Q: What does DFT-r2SCAN give for Ag2As3 (C2/m)?
A: The effective electron mass at 18° to the a* axis is 0.19 m_e, the effective mass of electrons at an angle of 18° to the crystallographic c axis is 0.21 m_e and the electron effective mass along the b axis is 1.1 m_e.

Q: What does DFT-r2SCAN give for ZnSrF4 (P2_1/c)?
A: The electron DOS effective mass is 0.54 m_e, the effective density of states for electrons at T = 300 K is 9.9e+18 per cm³, the ΔE to next CB is 3.14 eV, the effective mass of a hole (m*_h) is 4.8 m_e, the effective hole mass for density of states calculations is 4.9 m_e and the effective density of states in the valence band at 300 K is 2.7e+20 per cm³.

Q: What does r2SCAN+U give for WCrO4 (P2_1/c)?
A: The ratio of bulk to shear moduli (K/G) is 2.09, the compressional wave velocity is 7.13 km/s, the transverse elastic wave velocity v_t is 3.85 km/s, the Debye velocity is 4.30 km/s, the θ_Debye is 581 K and the minimum lattice thermal conductivity κ_min is 1.7 W m⁻¹ K⁻¹.

Q: What does r2SCAN+U give for InMnO3 (P6_3/mmc)?
A: The Mn 3d orbital occupancy per atom is 4.9, the normalized first moment of the occupied Mn 3d projected density of states about the VBM is -3.80 eV, the In 5s orbital occupancy per atom is 0.5, the normalized first moment of the occupied In 5s projected density of states about the VBM is -6.34 eV, the In 5p orbital occupancy per atom is 0.7 and the normalized first moment of the occupied In 5p projected density of states about the VBM is -4.70 eV.

Q: What does DFT-r2SCAN give for Al7Ag2Ba3 (R-3m)?
A: The mean Bader charge on barium atoms is 1.06 e, the mean Bader charge on silver atoms is -1.16 e and the mean Bader charge on aluminum atoms is -0.12 e.

Q: What does r2SCAN with spin–orbit coupling give for FeZr4Si (P4/mcc)?
A: The anisotropy constant K is -0.74 MJ/m³, the magnetic anisotropy ΔE is -0.53 meV per magnetic atom and the spin part of the magnetisation is 0.08 T.

Q: What does DFT-r2SCAN give for Sn2Ca3 (P4_32_12)?
A: The Sn–Sn nearest-neighbor distance is 2.96 angstrom and the shortest Ca–Sn distance is 3.21 angstrom.

Q: What does DFT-r2SCAN give for Ga2Co3Nb2 (R3m)?
A: The Ga 4p orbital occupancy per atom is 2.5 and the DOS-weighted average of E − E_F over occupied Ga 4p states is -3.17 eV.

Q: What does DFT-r2SCAN give for Zr5O2N (C2/c)?
A: The ρλ along the worst axis is 54.8 ×10⁻¹⁶ Ω m².

Q: What does DFT-r2SCAN give for Ga2RuNiY (I-4m2)?
A: The mean Y Bader volume is 15.7 Å3, the mean Ni Bader volume is 15.3 Å3, the mean Ru Bader volume is 20.5 Å3 and the mean Ga Bader volume is 16.7 Å3.

Task: estimate the DFT-r2SCAN result for Mg2YAs2 (P-3m1).
Answer: shortest Mg–As distance 2.61 angstrom and shortest Y–As distance 3.02 angstrom

Q: What does DFT-r2SCAN give for Cu8Au2Ge (C2/m)?
A: The calculated band gap E_g is 0.00 eV.